r²SCAN gives Co<sub>4</sub>GeSi [P4/mmm, no. 123] (remark: doubtful) a V/N of 13 Å3/atom.
GGA-PBEsol gives Ti<sub>2</sub>SnN [R3m, no. 160] a V/N of 14 Å3/atom.
PET-MAD-S 1.6 (machine-learned potential) predicts that Ca<sub>2</sub>GeS<sub>3</sub> [P-3m1, no. 164] has a V/N of 22 Å3/atom.
vdW-DF-C09 predicts that SrSc<sub>2</sub>O<sub>4</sub> [C2/m, no. 12] has a V/N of 14 Å3/atom.